DFT results

| Crystal | Symmetry | Functional | Result |
|---|---|---|---|
| Ti5O9 | P-1 | r²SCAN+U | min. optical phonon freq. 125 cm⁻¹ |
| AlCu2O3 | Pmmn | r²SCAN+U+rVV10 | min. optical phonon freq. 94 cm⁻¹ |
| Cd5Ag6La | I4_1/a | DFT (r2SCAN) | min. optical phonon freq. 30 cm⁻¹; highest zone-centre vibrational wavenumber excluding the longitudinal-optical (LO) shift 168 cm⁻¹; La vibrational wavenumber (in phase with its own images) 71 cm⁻¹ |
| SbS2 | P2_1/c | r²SCAN+rVV10 | min. optical phonon freq. 40 cm⁻¹; max. Gamma-point phonon frequency (incl. LO/TO splitting) 453 cm⁻¹ |
| Bi3NaS5 | C2/m | r²SCAN+rVV10 | min. optical phonon freq. 20 cm⁻¹; max. Gamma-point phonon frequency (incl. LO/TO splitting) 328 cm⁻¹ |
| SnPbGe2Te4 | R3m | r²SCAN+rVV10 | min. optical phonon freq. 38 cm⁻¹; max. Gamma-point phonon frequency (incl. LO/TO splitting) 162 cm⁻¹ |
| VTaO5 | Cc | r²SCAN+U+rVV10 | min. optical phonon freq. 96 cm⁻¹; max. Gamma-point phonon frequency (incl. LO/TO splitting) 1006 cm⁻¹; negative-permittivity bandwidth in the 770–1250 cm⁻¹ range 0 cm⁻¹ |
| Cu3Ba3Ge20 | Pm-3n | r²SCAN+rVV10 | min. optical phonon freq. 29 cm⁻¹; highest zone-centre vibrational wavenumber excluding the longitudinal-optical (LO) shift 257 cm⁻¹; Ba vibrational wavenumber (in phase with its own images) 59 cm⁻¹ |